First-principles data

Crystal	Space group	Theory	Remark	Result
C17H38N4O3	P1	r2SCAN+rVV10	-	second-order elastic constant C11 15.6 GPa; second-order elastic constant C12 5.9 GPa; second-order elastic constant C13 6.9 GPa; second-order elastic constant C22 15.9 GPa; second-order elastic constant C23 6.6 GPa; second-order elastic constant C33 19.0 GPa
Y4Pd2InGe4	C2/m, #12	r2SCAN	-	second-order elastic constant C44 71.0 GPa; second-order elastic constant C55 43.1 GPa; second-order elastic constant C66 63.0 GPa; second-order elastic constant C15 -10.4 GPa; second-order elastic constant C25 10.2 GPa; second-order elastic constant C35 6.9 GPa
Mg2Pd2Ga	Immm, #71	r2SCAN	-	second-order elastic constant C11 175 GPa; second-order elastic constant C12 86.8 GPa; second-order elastic constant C13 64.3 GPa; second-order elastic constant C22 210 GPa; second-order elastic constant C23 46.3 GPa; second-order elastic constant C33 106 GPa
Y3MgRhIr2In2	Amm2	r2SCAN	-	second-order elastic constant C11 130 GPa; second-order elastic constant C12 87.8 GPa; second-order elastic constant C13 96.4 GPa; second-order elastic constant C22 150 GPa; second-order elastic constant C23 85.1 GPa; second-order elastic constant C33 146 GPa
Sc3AsS2	Immm, #71	r2SCAN	-	second-order elastic constant C44 45.1 GPa; second-order elastic constant C55 97.3 GPa; second-order elastic constant C66 46.0 GPa
HfZrNiIr	F-43m, #216	r2SCAN	-	second-order elastic constant C11 204 GPa; second-order elastic constant C12 162 GPa; second-order elastic constant C44 53.5 GPa
La4Ni3Ge	Pmm2, #25	r2SCAN	-	second-order elastic constant C44 21.3 GPa; second-order elastic constant C55 10.0 GPa; second-order elastic constant C66 24.9 GPa
Sr4Cu2O7	P21/c, #14	r2SCAN	-	second-order elastic constant C44 71.9 GPa; second-order elastic constant C55 62.2 GPa; second-order elastic constant C66 61.6 GPa; second-order elastic constant C15 15.4 GPa; second-order elastic constant C25 -1.6 GPa; second-order elastic constant C35 6.6 GPa
BaAu2In5	C2/m	r2SCAN	-	second-order elastic constant C44 27.9 GPa; second-order elastic constant C55 19.4 GPa; second-order elastic constant C66 23.4 GPa; second-order elastic constant C15 8.0 GPa; second-order elastic constant C25 -2.8 GPa; second-order elastic constant C35 -6.9 GPa
Cs2PSe5	P-1, #2	r2SCAN+rVV10	-	second-order elastic constant C11 29.0 GPa; second-order elastic constant C12 6.7 GPa; second-order elastic constant C13 7.2 GPa; second-order elastic constant C22 23.0 GPa; second-order elastic constant C23 11.1 GPa; second-order elastic constant C33 26.3 GPa
Ni5AlSe2	I4/mmm	r2SCAN+rVV10	-	second-order elastic constant C11 166 GPa; second-order elastic constant C12 39.5 GPa; second-order elastic constant C13 30.9 GPa; second-order elastic constant C33 60.6 GPa; second-order elastic constant C44 23.1 GPa; second-order elastic constant C66 85.4 GPa
Ca6AuIn5	Cmmm, #65	r2SCAN	-	second-order elastic constant C44 35.3 GPa; second-order elastic constant C55 38.1 GPa; second-order elastic constant C66 7.1 GPa
TiNiRhAl	F-43m, #216	r2SCAN	-	second-order elastic constant C11 241 GPa; second-order elastic constant C12 171 GPa; second-order elastic constant C44 116 GPa
wurtzite gallium(III) arsenide	P63mc, #186	r2SCAN	-	second-order elastic constant C11 141 GPa; second-order elastic constant C12 45.0 GPa; second-order elastic constant C13 27.9 GPa; second-order elastic constant C33 165 GPa; second-order elastic constant C44 38.5 GPa
Zn2In2Sn	P2/m	r2SCAN	elastically unstable	second-order elastic constant C46 -2.1 GPa
CuAuF6	R-3	r2SCAN	-	second-order elastic constant C15 -8.2 GPa
Sr2PtGa	R3m, #160	r2SCAN+rVV10	-	second-order elastic constant C11 59.1 GPa; second-order elastic constant C12 39.5 GPa; second-order elastic constant C13 14.0 GPa; second-order elastic constant C33 26.2 GPa; second-order elastic constant C44 4.6 GPa; second-order elastic constant C14 2.0 GPa
Cu5Au	Cm, #8	r2SCAN	-	second-order elastic constant C46 2.2 GPa
W3Mn3B4	Amm2, #38	r2SCAN	-	second-order elastic constant C44 179 GPa; second-order elastic constant C55 228 GPa; second-order elastic constant C66 260 GPa
InAl2Sb3	Cc, #9	r2SCAN+rVV10	-	second-order elastic constant C46 -8.2 GPa
WNi4Ru	Cmmm, #65	r2SCAN	-	second-order elastic constant C11 386 GPa; second-order elastic constant C12 210 GPa; second-order elastic constant C13 205 GPa; second-order elastic constant C22 330 GPa; second-order elastic constant C23 211 GPa; second-order elastic constant C33 384 GPa
Ti5AuIn4	P4/mmm, #123	r2SCAN	-	second-order elastic constant C11 187 GPa; second-order elastic constant C12 58.8 GPa; second-order elastic constant C13 72.1 GPa; second-order elastic constant C33 172 GPa; second-order elastic constant C44 83.8 GPa; second-order elastic constant C66 44.2 GPa
LaAgP4O12	P21/c	r2SCAN	-	second-order elastic constant C11 111 GPa; second-order elastic constant C12 32.6 GPa; second-order elastic constant C13 36.7 GPa; second-order elastic constant C22 88.9 GPa; second-order elastic constant C23 17.3 GPa; second-order elastic constant C33 85.7 GPa
Ca3CuIrO6	C2/c	r2SCAN	-	second-order elastic constant C46 5.8 GPa
Ca3Zn2Sn	Cmmm, #65	r2SCAN	-	second-order elastic constant C44 36.9 GPa; second-order elastic constant C55 38.3 GPa; second-order elastic constant C66 7.0 GPa
Ba2Mg16Ag	R3m, #160	r2SCAN	-	second-order elastic constant C11 64.0 GPa; second-order elastic constant C12 19.7 GPa; second-order elastic constant C13 14.9 GPa; second-order elastic constant C33 72.0 GPa; second-order elastic constant C44 19.2 GPa; second-order elastic constant C14 -0.3 GPa
Ca3MgIn4	P4/mmm, #123	r2SCAN	-	second-order elastic constant C11 51.1 GPa; second-order elastic constant C12 34.3 GPa; second-order elastic constant C13 32.5 GPa; second-order elastic constant C33 58.0 GPa; second-order elastic constant C44 36.5 GPa; second-order elastic constant C66 32.6 GPa
Sc2Ti3Si4	P21/c, #14	r2SCAN	-	second-order elastic constant C44 85.0 GPa; second-order elastic constant C55 82.1 GPa; second-order elastic constant C66 113 GPa; second-order elastic constant C15 -0.3 GPa; second-order elastic constant C25 -4.8 GPa; second-order elastic constant C35 -11.7 GPa
CsCuUTe3	Cmcm, #63	r2SCAN+rVV10	-	second-order elastic constant C11 56.2 GPa; second-order elastic constant C12 15.8 GPa; second-order elastic constant C13 7.9 GPa; second-order elastic constant C22 29.2 GPa; second-order elastic constant C23 16.3 GPa; second-order elastic constant C33 78.5 GPa
BaSO4	Pnma	r2SCAN	-	second-order elastic constant C44 6.9 GPa; second-order elastic constant C55 29.1 GPa; second-order elastic constant C66 25.0 GPa
C24H18Cl4N2O8	P-1, #2	r2SCAN+rVV10	-	second-order elastic constant C24 -7.4 GPa; second-order elastic constant C25 0.2 GPa; second-order elastic constant C26 -9.1 GPa; second-order elastic constant C34 -3.4 GPa; second-order elastic constant C35 -10.6 GPa; second-order elastic constant C36 2.9 GPa
C13H21NO2	P-1, #2	r2SCAN+rVV10	-	second-order elastic constant C24 0.9 GPa; second-order elastic constant C25 1.1 GPa; second-order elastic constant C26 -0.5 GPa; second-order elastic constant C34 3.9 GPa; second-order elastic constant C35 7.2 GPa; second-order elastic constant C36 5.2 GPa